We ran r2SCAN+rVV10 with HSE06 band edges on MoSeTe/WSeTe bilayer and found that its electron barrier from the lower sheet into the upper is -0.196 eV.
We ran r2SCAN+rVV10 with HSE06 band edges on lead iodide/tin disulfide bilayer and found that its electron barrier from the lower sheet into the upper is 0.666 eV.
We ran r2SCAN+rVV10 with HSE06 band edges on tin selenide/tin monosulfide bilayer and found that its electron barrier from the lower sheet into the upper is -0.202 eV.
We ran r2SCAN+rVV10 with HSE06 band edges on MoSSe/platinum diselenide bilayer and found that its electron barrier from the lower sheet into the upper is 0.409 eV.
When MoTeS/PtSeTe bilayer is calculated with r2SCAN+rVV10 with HSE06 band edges (remark: unreliable, as it has next to no gap), the electron barrier from the lower sheet into the upper is -0.840 eV.
We ran r2SCAN+rVV10 with HSE06 band edges on Mg(OH)2 on WSSe and found that its electron barrier from the lower sheet into the upper is 2.31 eV.
We ran r2SCAN+rVV10 with HSE06 band edges on BiBrTe on CdPSe3 and found that its electron barrier from the lower sheet into the upper is -0.642 eV.
When phosphorene/bismuth telluride bilayer is calculated with r2SCAN+rVV10 with HSE06 band edges, the electron barrier from the lower sheet into the upper is 1.18 eV.
We ran r2SCAN+rVV10 with HSE06 band edges on bismuth oxychloride/MgPSe$_3$ bilayer and found that its electron barrier from the lower sheet into the upper is -1.14 eV.
We ran r2SCAN+rVV10 with HSE06 band edges on magnesium iodide/MoSeTe bilayer and found that its electron barrier from the lower sheet into the upper is 0.857 eV.
When tin diselenide/hafnium nitride bromide bilayer is calculated with r2SCAN+rVV10 with HSE06 band edges, the electron barrier from the lower sheet into the upper is -1.04 eV.
When CdBr2 on In2Se3-down is calculated with r2SCAN+rVV10 with HSE06 band edges, the electron barrier from the lower sheet into the upper is 0.470 eV.